Task: estimate the HSE06 result for the (100) surface of Ta2Ni3S8 (Pbam) (ending in S over Ni, S, S, Ta and S, from the bulk band edges).
Answer: CBM depth below vacuum 5.02 eV

Task: estimate the HSE06 result for a CrMnF₄(100) slab (P2₁/c, monoclinic) (F-terminated, with Cr beneath, from the bulk band edges).
Answer: CBM depth below vacuum 1.53 eV

As measured, Ta2O5 (phase not stated) has an electron affinity of 3.3 eV.
Task: estimate the HSE06 result for a Ta₂O₅(211) slab (Pmma, orthorhombic) (terminated by half a plane of O, with half a plane of O, half a plane of O and O beneath, from the bulk band edges).
Answer: CBM depth below vacuum 6.00 eV

Q: What does r2SCAN give for a SbO₅As(011) slab (P2₁2₁2₁, orthorhombic) (O-terminated, with O, As and O beneath, from the bulk band edges)?
A: The CBM depth below vacuum is 6.06 eV.

Task: estimate the r2SCAN result for a CuBS₂(100) slab (P2₁, monoclinic) (S-terminated, with Cu beneath, from the bulk band edges).
Answer: CBM depth below vacuum 4.30 eV

Q: What does HSE06 give for a WMgO₄(001) slab (P2/c, monoclinic) (O-terminated, with O beneath, from the bulk band edges)?
A: The CBM depth below vacuum is 4.30 eV.

Task: estimate the r2SCAN result for a RhScMgO₄(001) slab (Imma, orthorhombic) (terminated by half a plane of Mg, with Rh₂O₄ beneath, from the bulk band edges).
Answer: CBM depth below vacuum 2.56 eV

Task: estimate the HSE06 result for a Mg₃PtO₈B₂(100) slab (C2/m, monoclinic) (O-terminated, with Mg, O and B beneath, from the bulk band edges).
Answer: CBM depth below vacuum 3.51 eV

Q: What does HSE06 give for the (001) surface of ErO(OH) (P21/m) (ending in O over H, from the bulk band edges) (remark: 4f levels left out)?
A: The CBM depth below vacuum is -0.20 eV.

Task: estimate the r2SCAN result for a MgCa₄S₅(105) slab (Immm, orthorhombic) (MgCa4S5-terminated, with MgCa4S5 beneath, from the bulk band edges).
Answer: CBM depth below vacuum 2.16 eV

Task: estimate the HSE06 result for a SnZn₂SiP₄(101) slab (I-4, tetragonal) (terminated by half a plane of Zn, with P beneath, from the bulk band edges).
Answer: CBM depth below vacuum 3.47 eV

Task: estimate the r2SCAN result for the (112) surface of InPS4 (I-4) (ending in S over InP, from the bulk band edges).
Answer: CBM depth below vacuum 3.59 eV

Q: What does r2SCAN give for a Zr₄Sr₃BaO₁₂(010) slab (Pm, monoclinic) (BaSrO₂-terminated, with O beneath, from the bulk band edges)?
A: The CBM depth below vacuum is -0.05 eV.

Q: What does HSE06 give for a CeCsF₅(10-1) slab (P2₁/c, monoclinic) (terminated by F (out of 3 F), with F, half a plane of F, 2 F, F, CsCeF₃, Cs₂Ce₂F₂, CsCeF₃, F, 2 F and 3 F beneath, from the bulk band edges)?
A: The CBM depth below vacuum is 5.43 eV.

Task: estimate the r2SCAN result for a VTaO₅(101) slab (P4/n, tetragonal) (O-terminated, with half a plane of O and O beneath, from the bulk band edges).
Answer: CBM depth below vacuum 6.53 eV

Task: estimate the HSE06 result for a ZnBaO₂(10-10) slab (P3₁21, trigonal) (ZnO-terminated, with ZnO beneath, from the bulk band edges).
Answer: CBM depth below vacuum 2.12 eV

Task: estimate the HSE06 result for a MnBi₂Te₄(0001) slab (R-3m, rhombohedral) (Te-terminated, with Bi beneath, from the bulk band edges).
Answer: CBM depth below vacuum 3.90 eV

Task: estimate the HSE06 result for a MgTe₂O₅(010) slab (Pbcn, orthorhombic) (MgO₃-terminated, with 2 Te beneath, from the bulk band edges).
Answer: CBM depth below vacuum 3.15 eV

Task: estimate the r2SCAN+rVV10 result for the (0001) surface of HgGa2Se2 (R-3m) (ending in Se over Ga, from the bulk band edges).
Answer: CBM depth below vacuum 3.93 eV

Task: estimate the HSE06 result for a CsSO₃F(100) slab (P2₁/c, monoclinic) (O-terminated, with O and CsS beneath, from the bulk band edges).
Answer: CBM depth below vacuum 0.85 eV

Q: What does r2SCAN give for the (100) surface of Nb2O2F3 (C2/c) (ending in half a plane of F over F and Nb, from the bulk band edges)?
A: The CBM depth below vacuum is 5.31 eV.

Task: estimate the HSE06 result for a Sn₂Sr₃O₇(111) slab (Cmcm, orthorhombic) (terminated by half a plane of Sr, with O beneath, from the bulk band edges).
Answer: CBM depth below vacuum 1.29 eV

Q: What does HSE06 give for a Nd₂(C₂O₄)₃·6H₂O(1-10) slab (P-1, triclinic) (H-terminated, with half a plane of O₂H₂, H, H, half a plane of O, H, half a plane of O, NdOH (out of NdO₂H₂), O and CO₂ beneath, from the bulk band edges) (remark: 4f levels left out)?
A: The CBM depth below vacuum is 1.90 eV.

Task: estimate the r2SCAN result for a (001) slab of anglesite (PbSO₄) (O-terminated, with O and Pb beneath, from the bulk band edges).
Answer: CBM depth below vacuum 3.07 eV

Task: estimate the r2SCAN+rVV10 result for an ordered SrTe₀.₇₅S₀.₂₅(010) slab (P2/c, monoclinic) (terminated by 2 Te, with 2 Sr beneath, from the bulk band edges).
Answer: CBM depth below vacuum 2.81 eV

Q: What does r2SCAN+rVV10 give for a NpI₃(001) slab (Cmcm, orthorhombic) (I-terminated, with NpI, I and I beneath, from the bulk band edges)?
A: The CBM depth below vacuum is 4.35 eV.

Task: estimate the HSE06 result for a Pd₃Na₂O₄(001) slab (Immm, orthorhombic) (Na-terminated, with 2 O beneath, from the bulk band edges) (remark: The ionisation energy lies outside the usual range, so it may be wrong).
Answer: CBM depth below vacuum 0.32 eV

Q: What does HSE06 give for an Y₁₅GdO₂₄(21-1) slab (C2, monoclinic) (terminated by 3 O, with 3 O, 3 O, 3 O and 6 Y beneath, from the bulk band edges)?
A: The CBM depth below vacuum is 1.23 eV.

Task: estimate the HSE06 result for an ordered In₀.₅Ga₀.₅Br₂(010) slab (P2/c, monoclinic) (In-terminated, with 2 Br and 4 Br beneath, from the bulk band edges).
Answer: CBM depth below vacuum 2.58 eV

Q: What does HSE06 give for a schafarzikite-type NiSb₂O₄(100) slab (terminated by SbO₂ (out of Sb₂O₂), with Sb (out of Sb₂O₂) and O beneath, from the bulk band edges)?
A: The CBM depth below vacuum is 4.20 eV.

Q: What does HSE06 give for a glaserite K₃NaS₂O₈(0001) slab (terminated by half a plane of K, with O beneath, from the bulk band edges)?
A: The CBM depth below vacuum is -0.17 eV.

Q: What does HSE06 give for a ZnCu₂Sr₂O₂S₂(103) slab (I4/mmm, tetragonal) (ZnO-terminated, with Sr beneath, from the bulk band edges)?
A: The CBM depth below vacuum is 2.04 eV.